{"formula": "N2 molecule at an interstitial site in amorphous InGaZnO with an In:Ga:Zn ratio of 4:2:3", "case": "E_F at the conduction band minimum, N2 gas reservoir, average for sites adjoining voids", "xc": "DD-PBE0", "remark": "a learned potential made the glass; not checked against measurements; without dispersion", "ΔE_f (charge 0) [eV]": 1.69}
{"formula": "an adatom of Cl on free-standing monolayer h-BN", "xc": "r²SCAN+rVV10", "remark": "the conduction band edge is a weakly bound state; such values missed their lab check", "charge-state transition level (0/-1) under the CBM [eV]": 3.47}
{"formula": "magnesium- and zirconium-codoped wurtzite AlN, with 8.33% and 8.33% of cation sites occupied, respectively", "case": "0 GPa, one Al40Mg4Zr4N48 quasirandom supercell, spatially uniform +P to −P switching through P6_3/mmc", "xc": "HSE06 on r²SCAN+rVV10 geometries", "computed band gap (at the transition state) [eV]": 2.98}
{"formula": "the gas-phase dissociation SiEt2 → SiEt + C2H5", "xc": "r²SCAN-D4//ωB97X-D3(BJ)", "remark": "not checked against measurements", "dissociation energy at 0 K [eV]": 2.70}
{"formula": "vacancy-compensated Mg-doped Pca2₁ HfO2, Mg on 3.12% of cation sites and vacancies on 1.56% of O sites", "case": "biaxially strained (-1%) (111) film, single Hf31MgO63 SQS, coherent polarization reversal, O-crossing path through Pbcm (cation planes traversed)", "xc": "r²SCAN+rVV10", "remark": "this method missed its lab check; real films switch at far lower fields", "theoretical intrinsic coercivity from the steepest slope of the polarization-reversal path, forward [MV/cm]": 17.3, "homogeneous-switching coercive field from the path's steepest slope, backward [MV/cm]": 17.2}
{"formula": "single F-for-O substitution in amorphous-phase Ga2O3", "case": "3-fold O site, pre-defect bonds to Ga of 1.81/1.89/1.90 Å", "xc": "HSE06", "remark": "a learned potential made the glass; not checked against measurements; one site in one model", "reaction energy ΔE for V_O (charge 0) + ½F2 → filled site (charge +1) with E_F at the conduction band minimum (negative if favourable) [eV]": -3.21, "reaction energy ΔE for V_O (charge +2) + ½F2 → filled site (charge +1) with E_F at the conduction band minimum (negative if favourable) [eV]": -6.26}
{"formula": "ordered Hf0.5Zr0.5O2", "sg": "No. 7", "case": "La_Zr, polar orthorhombic phase, Hf and Zr in alternate (001) planes, charge 0, spin 1/2, about C1 symmetry, nucleus: Hf with 7 O at 2.02 to 2.27 Å, 4.02 Å from the atom with the most spin", "xc": "r²SCAN on HSE06 geometries", "remark": "a lower, rearranged state exists", "spin-up minus spin-down electron count in the atom's Voronoi cell [electrons]": 0.007}
{"formula": "zinc-blende Si0.5Ge0.5", "sg": "No. 216", "case": "Mn_Si, ordered compound, not a random alloy, M_tot(q = -1) = 4 μB, M_tot(q = -2) = 5 μB", "xc": "HISS", "remark": "such values missed their lab check", "free-to-bound emission linewidth at 0 K (electron capture in charge state -1) [eV]": 0.12, "PL band width W(0 K) for hole capture by the -2 state [eV]": 0.11}
{"formula": "TiN (100), bare", "case": "reaction SiH2I2 → SiH2I* + I* at a full inhibitor layer of butanethiol (bound by BuSH → C4H9S* + ½ H2; 5.6 per nm²), less one molecule per cell,, lateral cell area: 1.78 nm²", "xc": "r²SCAN+rVV10", "remark": "not checked against measurements; the reference layer relaxed to a lower form; the top may be a constrained point on the way into the layer", "transition-state level, with the zero of energy at the separated reactants [eV]": -0.03}
{"formula": "SiH3(NEt2) adsorbed on bare W(110)", "case": "coverage 0.88 per nm², intact", "xc": "rev-vdW-DF2", "remark": "the same calculation in r2SCAN+rVV10 missed its lab check", "ΔE_ads (negative means binding) [eV]": -3.34}
{"formula": "H2O adsorbed on Ru(0001)", "xc": "RPBE//rev-vdW-DF2", "remark": "the same calculation in rev-vdW-DF2 missed its lab check", "binding energy to the surface (negative if bound) [eV]": -0.17}
{"formula": "Zr5AgPb3", "sg": "P63/mcm", "case": "r2SCAN structure", "xc": "r²SCAN+SOC", "⟨v_F⟩ [×10⁵ m/s]": 2.69}
{"formula": "amorphous indium-zinc oxide (1:5 In:Zn)", "case": "O atom (bonded to 1 In and 2 Zn; 1.63 Å from the defect) at interstitial H (charge -1; as a hydroxyl; nearest metals Zn at 2.4 Å, Zn at 2.5 Å, In at 2.6 Å, Zn at 2.7 Å and In at 2.9 Å)", "xc": "LAK on r²SCAN geometries", "remark": "such values missed their lab check; a learned potential made the glass; it may ionize in a larger cell; metals trap two of the electrons, and in HSE06 such forms are almost never as stable as charge +1", "C_Q(¹⁷O) [MHz]": 3.66}
{"formula": "InGaZnO4 (amorphous, quench rate = 270 K/ps)", "case": "Ga atom (bonded to 4 O at 1.82 to 1.89 Å) (the lower in coupling of 2 such), pristine, quenched model 8", "xc": "LAK on r²SCAN geometries", "remark": "such values missed their lab check; a learned potential made the glass", "gallium-71 quadrupolar coupling C_Q [MHz]": 12.2}
{"formula": "interstitial F in amorphous In-Ga oxide (In:Ga = 1:2)", "case": "at a site where it rests at charge -1 as a fluoride ion, with F bonded to In at 2.11 Å, Ga at 2.12 Å, In at 2.46 Å, Fermi level at the conduction band minimum, against ½F2", "xc": "DD-PBE0", "remark": "a learned potential made the glass; not checked against measurements; one site in one model", "ΔE_f (charge -1) [eV]": -3.70}
{"formula": "α-cristobalite SiO2(101) with OSiMe3 and OH coverages of 2.4 and 2.4 nm⁻²", "case": "O atom (in C2HF3O2; bonded to H and C) of reacted CF3COOH (turned into C3H4F3O2 (with CH3 from the slab, on Si)), areal coverage of 0.61 per square nanometer", "xc": "HSE06 ΔSCF on r²SCAN+rVV10 geometries", "remark": "not checked against measurements; one of several forms of this termination; other products may be lower", "O 1s binding energy shift relative to O bonded to H and C in gas-phase CF3COOH [eV]": -2.95}
{"formula": "Si-doped InP (F-43m, 3.1×10²⁰ cm⁻³, 1.56% of In sites substituted)", "case": "regular array of uncharged dopant atoms, r2SCAN+rVV10-optimized cell of the undoped host, spin-orbit effects omitted", "xc": "TASK on r²SCAN geometries", "remark": "not checked against measurements", "energy of the lowest split conduction-band-edge level in the doped crystal relative to the undoped edge [eV]": -0.097, "spectral weight of the lowest CBM-derived level [%]": 90, "dopant-induced shift of the second-lowest CBM sublevel [eV]": 0.383, "spectral weight carried by the second-lowest level arising from the conduction-band-edge splitting [%]": 8}
{"formula": "4H-CSi", "case": "B_Si-B_C pair, 4H polytype, charge -1, spin 1/2, on the hexagonal site of Si and the quasi-cubic site of C, about Cs symmetry, nucleus: B with 3 Si at 1.93 to 1.94 Å and 1 B at 2.05 Å, part of the defect and with the most spin", "xc": "DD-PBE0 on HSE06 geometries", "isotropic ¹¹B hyperfine coupling constant [MHz]": 48.8, "¹¹B anisotropic hyperfine constant b (A∥ = a + 2b) [MHz]": 24.2, "e²qQ/h for ¹¹B [MHz]": 2.38, "spin-up minus spin-down electron count in the atom's Voronoi cell [electrons]": 0.356}
{"formula": "gaseous CaMe", "case": "name: methylcalcium", "xc": "ωB97M-V//ωB97X-D3(BJ)", "Ca 4s character of the orbital vacated on vertical ionization [%]": 81, "C 2p character of the orbital vacated on vertical ionization [%]": 6, "share of the vertical-ionization hole orbital not accounted for by the isolated atoms' occupied shells [%]": 10, "√⟨r²⟩ of the orbital emptied upon vertical ionization [Å]": 2.4}
{"formula": "otherwise H-covered Si(001)-2×1 with unrebonded SB steps", "case": "reaction SiH3CH3(g) → SiH3* + CH3* (dissociative adsorption) at two neighbouring atoms of a step's edge (bare Si and bare Si), 4.73 nm² cell", "xc": "rev-vdW-DF2//r²SCAN+rVV10", "remark": "not checked against measurements; its electronic state is in doubt", "binding energy before reaction (negative if bound) [eV]": -0.28}
{"formula": "gas-phase dissociation AlH2(vinyl)⁺ → AlH2⁺ + C2H3", "xc": "ωB97M-V//ωB97X-D3(BJ)", "remark": "not checked against measurements", "ΔE_diss(0 K) [eV]": 1.62}
{"formula": "amorphous HfO2 with 6.7 OH/nm²", "case": "HfCl4 adsorbed on a full inhibitor layer of trimethoxy(phenyl)silane (bound by SiPh(OMe)3 + H* → SiC8H11O2* + CH4O; 2.5 per nm²), lateral cell area: 1.19 nm²", "xc": "transition-state theory on r²SCAN+rVV10", "remark": "not checked against measurements; one patch of a glass that a learned potential made; with estimated vibrations", "Arrhenius activation energy of molecular desorption at 250 °C [eV]": 0.96, "log10 of the prefactor of molecular desorption in s⁻¹ at 250 °C": 18.7, "common logarithm of k_des in s⁻¹ for the molecularly adsorbed species leaving intact at 150 °C": 7.3, "common logarithm of k_des in s⁻¹ for the molecularly adsorbed species leaving intact at 250 °C": 9.5, "common logarithm of k_des in s⁻¹ for the molecularly adsorbed species leaving intact at 350 °C": 11.0}
{"formula": "gas-phase reaction SnCl3(OiPr) → SnHCl3 + Me2CO", "xc": "ωB97M-V//PBE0-D3(BJ)", "remark": "not checked against measurements", "one-step activation enthalpy at 298 K [kJ/mol]": 183.6, "Gibbs activation energy of the one-step reaction at 298 K and 1 bar [kJ/mol]": 186, "Gibbs activation energy of the one-step reaction at 500 K and 1 bar [kJ/mol]": 188, "Gibbs activation energy of the one-step reaction at 700 K and 1 bar [kJ/mol]": 189}
{"formula": "rutile TiO2 with 2 Sc_Ti and 1 V_O per 8-f.u. cell", "case": "lowest-energy configuration found, (101) film coherently strained to MoO2, space group P1, ideal rutile axes", "xc": "r²SCAN+rVV10", "remark": "not checked against measurements; undoped rutile TiO2 comes out much too soft; includes local shifts around the defects", "average polar displacement of Ti along a [Å]": 0.058, "average b-axis polar displacement of titanium atoms [Å]": 0.069, "mean Ti polar displacement ⟨u_c⟩ [Å]": 0.000, "ionic polarisation using formal charges [μC/cm2]": 8.3}